DFT results

[r²SCAN ΔSCF on r²SCAN+rVV10 geometries] adsorbate-free Al(111), C atom (bonded to H and 2 C; one of 3 alike) of intact adsorbed pyridine, adsorbed at an areal density of 0.91/nm² (remark: not checked against measurements): initial-state part of the C 1s shift (relative to C bonded to H and 2 C in gaseous pyridine, a mean over 3 such atoms, after adding the adsorbate-free surface's work function) = 1.38 eV
[r²SCAN ΔSCF on r²SCAN+rVV10 geometries] clean TiN(100) slab, C atom (bonded to 2 H, N and C) of intact adsorbed HNEtMe, adsorbed at an areal density of 0.86/nm² (remark: not checked against measurements): initial-state part of the C 1s shift (relative to C bonded to 2 H, N and C in gaseous HNEtMe, after adding the adsorbate-free surface's work function) = 0.87 eV
[r²SCAN ΔSCF on r²SCAN+rVV10 geometries] Ru(0001), with a full layer of H in fcc hollows, C atom (in C8H23N2Si; bonded to 3 H and C; 3.9 Å above the adsorbate-free surface's top heavy atom; one of 2 alike) of reacted SiH2(NEt2)2 (turned into C8H23N2Si (with H from the slab, on Ru)), coverage 0.63 per nm² (remark: not checked against measurements; other products may be lower): initial-state part of the C 1s shift (relative to C bonded to 3 H and C in gaseous SiH2(NEt2)2, after adding the adsorbate-free surface's work function) = 1.22 eV
[r²SCAN ΔSCF on r²SCAN+rVV10 geometries] hydroxylated hexagonal La2O3(0001) surface at a coverage of 10.0 OH nm⁻², C atom (in C2H3O2; bonded to 3 H and C) of reacted acetic acid (split into C2H3O2 (on La) and H (on O)), adsorbed at an areal density of 0.83/nm² (remark: not checked against measurements; one of several forms of this termination; the surface is metastable, as it has a lower form; other products may be lower): ΔBE_initial-state(C 1s) vs. C bonded to 3 H and C in AcOH(g) = -0.92 eV